Simulation summary

formula  space group  system  method  lowest zone-center optical phonon frequency (negative if imaginary) [1/cm]
TiTaMnNi  F$\bar{4}$3m  (001)-plane biaxial strain: -0.5%  hybrid DFT (HSE06)  161.2
wolframite-type indium orthotantalate  -  (001)-plane biaxial strain: +0.5%  HSE12s  113.1